Simulation summary

We ran GGA-PBEsol on rhombohedral Au$_3$SbS$_3$ (R3c, #161) and found that its density is 9.029 g/cm³, its mean distance to the nearest neighbour is 2.351 Å, its lattice constant a is 10.54 Å, its lattice constant c is 9.272 Å and its mean distance from Sb to its 3 nearest neighbours is 2.579 Å.

We ran GGA-PBEsol on a (11$\bar{2}$0)-oriented surface of wurtzite AgBr (thickness t = 13.1 Å) and found that its surface energy is 0.1 J/m2.

When Hf2ZrS2Se4 (Cm) is calculated with r2SCAN+D3(BJ), the hole mass (harmonic mean over directions) is 0.366 m_e.

When ScBi2FeO6 (R3) is calculated with GGA-PBE (remark: not the ground state; doubtful: it includes the strain energy of another functional's geometry), the formation energy is -1.8 eV/atom.

We ran GGA-PBE on rhombohedral ordered Hf$_{0.2}$Zr$_{0.6}$Ti$_{0.2}$N (R3m, #160) and found that its density of states within about 0.4 eV of the Fermi level is 0.337 states/eV per atom.

We ran r2SCAN meta-GGA on $\mathrm{Bi_{Ti}}$ in monoclinic ordered Hf$_{1.5}$Ti$_{0.5}$N (Cc, #9) (on 1 of 6 sublattice sites) and found that its density of states within about 0.4 eV of the Fermi level is 0.470 states/eV per atom.

When a neutral O vacancy (site 5 of 10) in Lu4AlNbO10 (Cc) (32-atom cell, from the pure elements) is calculated with SevenNet-l3i5 (machine-learned potential), the formation energy is 6.0 eV.

When a (10$\bar{1}$0)-oriented surface of hexagonal Ni$_3$Sn (thickness t = 9.1 Å) is calculated with GGA-PBEsol, the density of states within about 0.2 eV of the Fermi level is 1.015 states/eV per atom.